Computed values

monoclinic HfO2 [P21/c], Ti on Hf's site next to a vacancy of O, charge 0, spin 1, on the O site with 3 Hf at a mean 2.08 Å, about C1 symmetry, nucleus: Hf with 7 O at 2.05 to 2.25 Å, 6.19 Å from the atom with the most spin / PBEsol on HSE06 geometries (remark: hardly checked against measurements for such a metal; the isotropic part lacks core polarization) / ¹⁷⁷Hf Fermi contact hyperfine interaction 6.00 MHz / ¹⁷⁷Hf anisotropic hyperfine parameter b (A∥ = a + 2b) 0.23 MHz